compound, system, method, remark, average bond distance in metal layer 7 counting from the positively polarised surface [Å], average bond distance in metal layer 8 counting from the positively polarised surface [Å]
a free-standing (101) film of 8 cation layers cut from polar orthorhombic (Pca21) Hf0.5Zr0.5O2, "polar axis c, Hf and Zr in alternate planes, with 3 NH3 taken up on each face per 37 Å² cell", r2SCAN+rVV10, not checked against measurements; it may have no barrier to the lower form; only metastable, 2.121, 2.154